{"compound": "F-covered AlN(101̄0) at a coverage of 19.4 F atoms/nm², starting from the clean surface", "system": "0.93 nm² supercell", "method": "r2SCAN+rVV10", "remark": "a rebuilt layer, which a real surface needn't reach", "VBM of the upper half of the slab vs. vacuum [eV]": -7.02, "vacuum-referenced CBM projected on the upper half of the slab [eV]": -3.76}
{"compound": "Si(111) with one H bonded to every outermost Si atom", "system": "1.15 nm² supercell", "method": "r2SCAN+rVV10", "VBM of the upper half of the slab vs. vacuum [eV]": -4.92, "vacuum-referenced CBM projected on the upper half of the slab [eV]": -3.63}
{"compound": "F-substituted β-Si₃N₄(0001) (6.0 F/nm² and 6.0 NH/nm² before substitution, 4.0 N/nm² removed, 3 F added per N removed)", "system": "1.50 nm² supercell", "method": "HSE06//r2SCAN+rVV10", "remark": "a rebuilt layer, which a real surface needn't reach", "VBM of the upper half of the slab vs. vacuum [eV]": -8.24, "vacuum-referenced CBM projected on the upper half of the slab [eV]": -1.77}
{"compound": "HfO₂ (001) facet (monoclinic, aminated, bridging NH₂ density 3.8 nm⁻², bridging OH density 3.8 nm⁻²) after an areal HCl uptake of 7.6 nm⁻²", "system": "1.05 nm² supercell", "method": "r2SCAN+rVV10", "remark": "a rebuilt layer, which a real surface needn't reach; the starting surface has a lower form", "VBM of the upper half of the slab vs. vacuum [eV]": -6.60, "vacuum-referenced CBM projected on the upper half of the slab [eV]": -2.28}
{"compound": "restructured a-Al₂O₃ with OH groups after adsorption of 5.4 HF molecules per nm²", "system": "1.11 nm² supercell", "method": "r2SCAN+rVV10", "remark": "a rebuilt layer, which a real surface needn't reach; one patch of a glass that a learned potential made", "VBM of the upper half of the slab vs. vacuum [eV]": -6.57, "vacuum-referenced CBM projected on the upper half of the slab [eV]": -1.97}
{"compound": "initially bare bixbyite-type In₂O₃(111) after O → 2 Cl exchange at 6.8 O sites per nm²", "system": "1.78 nm² supercell", "method": "HSE06//r2SCAN+rVV10", "remark": "a rebuilt layer, which a real surface needn't reach", "VBM of the upper half of the slab vs. vacuum [eV]": -8.66, "vacuum-referenced CBM projected on the upper half of the slab [eV]": -4.70}
{"compound": "initially clean amorphous InGaZnO₄ with 3.4 O atoms per nm² each replaced by 2 F", "system": "1.16 nm² supercell", "method": "r2SCAN+rVV10", "remark": "a rebuilt layer, which a real surface needn't reach; one patch of a glass that a learned potential made", "VBM of the upper half of the slab vs. vacuum [eV]": -7.85, "vacuum-referenced CBM projected on the upper half of the slab [eV]": -6.01}
{"compound": "a rearranged form of amorphous SiO2 with OH", "system": "1.45 nm² cell", "method": "r2SCAN+rVV10", "remark": "one patch of a glass that a learned potential made", "VBM of the upper half of the slab vs. vacuum [eV]": -8.07, "vacuum-referenced CBM projected on the upper half of the slab [eV]": -1.61}
{"compound": "hydroxylated anatase TiO₂(001) with 4.7 × 10¹⁴ terminal OH cm⁻² and 1.6 × 10¹⁴ adsorbed HF cm⁻²", "system": "1.28 nm² supercell", "method": "HSE06//r2SCAN+rVV10", "remark": "a rebuilt layer, which a real surface needn't reach", "VBM of the upper half of the slab vs. vacuum [eV]": -8.40, "vacuum-referenced CBM projected on the upper half of the slab [eV]": -4.45}
{"compound": "reconstructed, initially bare β-Ga₂O₃(010) surface with 15.3 HF/nm² adsorbed", "system": "1.37 nm² supercell", "method": "HSE06//r2SCAN+rVV10", "remark": "a rebuilt layer, which a real surface needn't reach", "VBM of the upper half of the slab vs. vacuum [eV]": -9.00, "vacuum-referenced CBM projected on the upper half of the slab [eV]": -3.23}
{"compound": "initially bare (110)-oriented InP after a surface uptake of 8.2 × 10¹⁴ HBr/cm²", "system": "1.47 nm² supercell", "method": "HSE06//r2SCAN+rVV10", "remark": "a rebuilt layer, which a real surface needn't reach; r2SCAN+rVV10 missed its lab check on level shifts", "VBM of the upper half of the slab vs. vacuum [eV]": -6.32, "vacuum-referenced CBM projected on the upper half of the slab [eV]": -4.05}
{"compound": "4H-SiC(0001), with one H on each top Si atom, after adsorbing 2.0 O per nm²", "system": "0.98 nm² supercell", "method": "r2SCAN+rVV10", "remark": "a rebuilt layer, which a real surface needn't reach; on the hexagonally stacked one of this polytype's two terraces; this method missed its lab check on level shifts", "VBM of the upper half of the slab vs. vacuum [eV]": -6.21, "vacuum-referenced CBM projected on the upper half of the slab [eV]": -3.46}